Ru (0001), bare, tricarbonyl(trimethylenemethane)ruthenium adsorbed on a full inhibitor layer of FC6H4NH2 (bound by FC6H4NH2 → C6H5NF* + ½ H2; 2.5 per nm²), less one molecule per cell,, 1.57 nm² supercell, gas pressure 10 Pa by transition-state theory on r2SCAN+rVV10 (remark: not checked against measurements; it binds more strongly between the inhibitors; with estimated vibrations) → log10(θ) at adsorption-desorption equilibrium for the intact molecule, 250 °C, reactions ignored -8.4
TiN(100) (clean surface), reaction C4H4N* + H2 → pyrrole + H* at a full inhibitor layer of pyrrole (bound by pyrrole → C4H4N* + ½ H2; 3.9 per nm²), 1.78 nm² supercell, gas pressure 10 Pa by transition-state theory on rev-vdW-DF2//r2SCAN+rVV10 (remark: r2SCAN+rVV10 missed its lab check on layers' densities and losses) → Ea for desorption of the gaseous product (Arrhenius, 250 °C) 0.59 eV, base-10 logarithm of the product desorption rate constant in s⁻¹ at 250 °C 12.0
amorphous Si2N2O with surface coverages of 1.7 nm⁻² for NH2, 3.4 nm⁻² for OH and 3.4 nm⁻² for NH, reaction O-H* + RuCp2 → O-Ru(C5H5)* + CpH (RuCp2 = bis(cyclopentadienyl)ruthenium), simulation cell cross-section 1.18 nm² by optB88-vdW//r2SCAN+rVV10 (remark: r2SCAN+rVV10 missed its lab check on barriers; its edge-sharing tetrahedra may be unusually reactive; one patch of a glass that a learned potential made; the slab has a lower form) → activation barrier from the adsorbed state 2.12 eV, TS energy relative to separated reactants 1.23 eV
amorphous HfO2 surface with an OH density of 6.7 nm⁻², reaction O-H* + Y(MeCp)3 → O-Y(MeCp)2* + MeCpH (Y(MeCp)3 = tris(methylcyclopentadienyl)yttrium) at a full inhibitor layer of aniline (bound by aniline + OH* → C6H6N* + H2O; 4.2 per nm²), less one molecule per cell,, simulation cell cross-section 1.19 nm² by r2SCAN+rVV10 (remark: a surface atom is drawn up, over an unknown barrier; an unconfirmed saddle; one patch of a glass that a learned potential made) → length of the reacting H–C bond in the transition-state structure 1.31 Å, length of the reacting Y–O bond in the transition-state structure 2.40 Å, length of the reacting O–H bond in the transition-state structure 1.32 Å, reacting yttrium–carbon distance at the transition state, shortest of 5 2.87 Å, longest of the 5 reacting Y–C distances at the transition state 3.81 Å
bare W(110), reaction CHO2* + H2 → HCOOH + H* at a full inhibitor layer of HCOOH (bound by HCOOH → CHO2* + ½ H2; 7.4 per nm²), 1.48 nm² cell by optB88-vdW//r2SCAN+rVV10 (remark: r2SCAN+rVV10 missed its lab check on layers' densities and losses; a higher saddle may lie on the way) → activation barrier from the adsorbed state 1.04 eV, TS energy relative to separated reactants 0.92 eV
amorphous SiO2 surface with an OH density of 4.1 nm⁻², reaction O-[C3H9Si]* + Ru(acac)2(CO)2 → O-Ru(acac)(CO)2* + [C3H9Si]acac (Ru(acac)2(CO)2 = bis(acetylacetonato)dicarbonylruthenium) at a full inhibitor layer of (dimethylamino)trimethylsilane (bound by SiMe3(NMe2) + H* → SiC3H9* + C2H7N; 2.8 per nm²), less one molecule per cell,, 1.45 nm² supercell, gas pressure 10 Pa by transition-state theory on rev-vdW-DF2//r2SCAN+rVV10 (remark: not checked against measurements; a higher saddle may lie on the way; crowded by its periodic images; one patch of a glass that a learned potential made; the slab has a lower form; with estimated vibrations) → log10 of the rate constant from the adsorbed state in s⁻¹ at 250 °C -19.0
wurtzite CoO(0001) with 5.7 bridging OH per nm² (a model of cobalt's native oxide), reaction MoO2Cl2 → MoO2Cl* + Cl* at a full inhibitor layer of 3-hexyne (bound by hexyne + H* → C6H11*; 2.8 per nm²), 1.40 nm² cell by rev-vdW-DF2//r2SCAN+rVV10 (remark: not checked against measurements; from a constrained structure, not a true saddle; the top may be a constrained point on the way into the layer; this method nearly closes the oxide's gap) → TS energy relative to separated reactants 0.94 eV, shift of the transition-state energy by the inhibitor, inhibited less uninhibited surface, each at its best site 3.01 eV
Mo (110), bare, reaction [C6H12BO2]* + MoO2Cl2 → Cl* + [C6H12BO2]MoO2Cl* at a full inhibitor layer of pinacolborane (bound by HBpin → BC6H12O2* + ½ H2; 2.6 per nm²), 1.54 nm² supercell, gas pressure 10 Pa by transition-state theory on optB88-vdW//r2SCAN+rVV10 (remark: not checked against measurements; from a constrained structure, not a true saddle; the top may be a constrained point on the way into the layer; with estimated vibrations) → log10 of the back-reaction rate constant in s⁻¹ at 400 °C -15.4, log10 of the fraction of impinging molecules that react at 400 °C -7.6
amorphous Al2O3 surface with an OH density of 7.2 nm⁻², bis(acetylacetonato)dioxomolybdenum adsorbed on a full inhibitor layer of acetylacetone (enol) (bound by Hacac + OH* → C5H7O2* + H2O; 3.6 per nm²), 1.11 nm² supercell, gas pressure 10 Pa by transition-state theory on rev-vdW-DF2//r2SCAN+rVV10 (remark: not checked against measurements; crowded by its periodic images; one patch of a glass that a learned potential made; the slab has a lower form; with estimated vibrations) → log10(θ) at adsorption-desorption equilibrium for the intact molecule, 250 °C, reactions ignored -8.7
a-Si3N4 surface bearing 4.3 NH2 groups and 4.3 NH groups per nm², reaction N-H* + MoCl5 → N-MoCl4* + HCl at a full inhibitor layer of butyltrihydroxysilane (bound by Si(nBu)(OH)3 + NH2* → SiC4H11O3* + NH3; 3.4 per nm²), simulation cell cross-section 1.16 nm² by optB88-vdW//r2SCAN+rVV10 (remark: not checked against measurements; a higher saddle may lie on the way; from a constrained structure, not a true saddle; its edge-sharing tetrahedra may be unusually reactive; one patch of a glass that a learned potential made; the slab has a lower form) → TS energy relative to separated reactants 2.24 eV, shift of the transition-state energy by the inhibitor, inhibited less uninhibited surface, each at its best site 3.26 eV
adsorbate-free (111) surface of CoSi2 whose outermost trilayer is Si-Co-Si, reaction [C6H6N]* + Ru(tmm)(CO)3 → [C6H6N]Ru(tmm)(CO)2* + CO (Ru(tmm)(CO)3 = tricarbonyl(trimethylenemethane)ruthenium) at a full inhibitor layer of aniline (bound by aniline → C6H6N* + H*; 3.6 per nm²), less one molecule per cell,, 1.10 nm² supercell, gas pressure 10 Pa by transition-state theory on optB88-vdW//r2SCAN+rVV10 (remark: not checked against measurements; a lower path may exist; from a constrained structure, not a true saddle; with estimated vibrations) → log10 of the back-reaction rate constant in s⁻¹ at 250 °C -3.7, log10 of the fraction of impinging molecules that react at 250 °C -20.8
bare Co(0001), reaction Ru(acac)3 → C15H20O6Ru* + H* (by C-H scission; Ru(acac)3 = tris(acetylacetonato)ruthenium), 1.47 nm² cell, gas at 10 Pa by transition-state theory on r2SCAN+rVV10 (remark: this method missed its lab check on sticking probabilities; a higher saddle may lie on the way; crowded by its periodic images; the adsorbed molecule has a nearly broken bond; with estimated vibrations) → activation energy for reaction out of the adsorbed state from the Arrhenius equation at 250 °C 1.07 eV, log10 of the prefactor of the reaction from the adsorbed state in s⁻¹ at 250 °C 11.6, log10 of the rate constant from the adsorbed state in s⁻¹ at 250 °C 1.3
Cu (111), bare, reaction [C4H10O3P]* + Ru(tmm)(CO)3 → [C4H10O3P]Ru(tmm)(CO)2* + CO (Ru(tmm)(CO)3 = tricarbonyl(trimethylenemethane)ruthenium) at a full inhibitor layer of butylphosphonic acid (bound by BuPO3H2 → PC4H10O3* + ½ H2; 5.4 per nm²), 1.48 nm² supercell, gas pressure 10 Pa by transition-state theory on rev-vdW-DF2//r2SCAN+rVV10 (remark: not checked against measurements; from a constrained structure, not a true saddle; with estimated vibrations) → log10 of the rate constant from the adsorbed state in s⁻¹ at 250 °C -41.8
amorphous MoO3 with an OH density of 4.1 nm⁻², as a model of native Mo oxide, reaction Ru(EtCp)2 → C14H17Ru* + H* (by C-H scission; Ru(EtCp)2 = bis(ethylcyclopentadienyl)ruthenium) at a full inhibitor layer of aniline (bound by aniline + OH* → C6H6N* + H2O; 2.7 per nm²), less one molecule per cell,, simulation cell cross-section 1.46 nm² by r2SCAN+rVV10 (remark: not checked against measurements; a structure isn't fully relaxed; one patch of a glass that a learned potential made) → energy change of reaction from isolated reactants to adsorbed products -0.27 eV
amorphous WO3 with 4.1 × 10¹⁴ OH/cm² (model of W native oxide), MoCl5 adsorbed on a full inhibitor layer of acetic acid (bound by AcOH + OH* → C2H3O2* + H2O; 3.4 per nm²), simulation cell cross-section 1.46 nm² by transition-state theory on HSE06-D3(BJ)//r2SCAN+rVV10 (remark: not checked against measurements; one patch of a glass that a learned potential made; with estimated vibrations) → Arrhenius activation energy for molecular desorption (400 °C) 1.19 eV, log10 of the molecular desorption rate constant in s⁻¹ at 250 °C 6.7, log10 of the molecular desorption rate constant in s⁻¹ at 400 °C 9.3, log10 of the molecular desorption rate constant in s⁻¹ at 550 °C 10.9
Cu2O(100) bearing 5.6 bridging OH per nm², as a model of copper's native oxide, with the product of MoO2Br2 reacting at O-H* to give O-MoO2Br* and HBr, H2 adsorbed, simulation cell cross-section 1.43 nm² by transition-state theory on HSE06-D3(BJ)//r2SCAN+rVV10 (remark: not checked against measurements) → log10 of the molecular desorption rate constant in s⁻¹ at 150 °C 12.6, log10 of the molecular desorption rate constant in s⁻¹ at 250 °C 12.6, log10 of the molecular desorption rate constant in s⁻¹ at 350 °C 12.5, log10 of the molecular desorption rate constant in s⁻¹ at 450 °C 12.5